Simulation summary

r2SCAN+SOC gives Li2LaIrH8 (P-3) a valence spin splitting of 0.00 meV, a valence spin splitting coefficient α of 0.00 eV Å, a conduction spin splitting of 0.00 meV and a conduction spin splitting coefficient α of 0.00 eV Å. r2SCAN+SOC gives orthorhombic Bi5 Cu2 K3 S10 (#58) a valence spin splitting of 0.00 meV, a valence spin splitting coefficient α of 0.00 eV Å, a conduction spin splitting of 0.00 meV and a conduction spin splitting coefficient α of 0.00 eV Å. r2SCAN+SOC predicts that monoclinic As1 I5 Sr4 (#12) has a valence spin splitting of 0.00 meV, a valence spin splitting coefficient α of 0.00 eV Å, a conduction spin splitting of 0.00 meV and a conduction spin splitting coefficient α of 0.00 eV Å. r2SCAN+SOC gives monoclinic C14H15NO4 (#15) a valence spin splitting of 0.00 meV, a valence spin splitting coefficient α of 0.00 eV Å, a conduction spin splitting of 0.00 meV and a conduction spin splitting coefficient α of 0.00 eV Å. r2SCAN+SOC predicts that Ta12MoO33 (C2) has a valence spin splitting of 0.00 meV and a conduction spin splitting of 0.00 meV. r2SCAN+SOC gives tetragonal Bi2 O2 Se1 (#139) a valence spin splitting of 0.00 meV, a valence spin splitting coefficient α of 0.00 eV Å, a conduction spin splitting of 0.00 meV and a conduction spin splitting coefficient α of 0.00 eV Å. r2SCAN+SOC gives Bi(SO4)F (Pnma) a valence spin splitting of 0.00 meV, a valence spin splitting coefficient α of 0.00 eV Å, a conduction spin splitting of 0.00 meV and a conduction spin splitting coefficient α of 0.00 eV Å. r2SCAN+SOC predicts that Li2Ag4P6O18·2H2O (P-1) has a valence spin splitting of 0.00 meV, a valence spin splitting coefficient α of 0.00 eV Å, a conduction spin splitting of 0.00 meV and a conduction spin splitting coefficient α of 0.00 eV Å. r2SCAN+SOC gives rhombohedral Bi2 In1 O6 Sc1 (#146) a valence spin splitting of 0.00 meV, a conduction spin splitting of 240 meV and a conduction spin splitting coefficient α of 0.95 eV Å. r2SCAN+SOC gives AgGe2AsSe6 (C2/c) a valence spin splitting of 0.00 meV, a valence spin splitting coefficient α of 0.00 eV Å, a conduction spin splitting of 0.00 meV and a conduction spin splitting coefficient α of 0.00 eV Å. r2SCAN+SOC gives monoclinic I4 Na1 O12 Y1 (#9) a valence spin splitting of 9 meV, a conduction spin splitting of 17 meV and a conduction spin splitting coefficient α of 0.17 eV Å. r2SCAN+SOC gives monoclinic Al2 Br1 I1 Se2 (#8) a valence spin splitting of 0.00 meV, a valence spin splitting coefficient α of 0.11 eV Å and a conduction spin splitting of 1 meV.